Computed values

Within PBEsol, Cd2ScBiO6 in R3 is found to have an elastic constant C13 of 101.2 GPa, an elastic constant C33 of 175.9 GPa, an elastic constant C44 of 63.97 GPa, a polycrystalline Poisson's ratio ν (Hill average) of 0.315, a polycrystalline longitudinal elastic wave velocity vl of 5.576 km s⁻¹ and a polycrystalline shear wave velocity of 2.896 km s⁻¹.
Within r²SCAN, Heusler TiRu2Sn is found to have a polycrystalline Poisson's ratio ν (Hill average) of 0.272, a polycrystalline longitudinal elastic wave velocity vl of 6.245 km s⁻¹, a polycrystalline shear wave velocity of 3.497 km s⁻¹ and a Debye temperature from elastic constants of 466.4 K.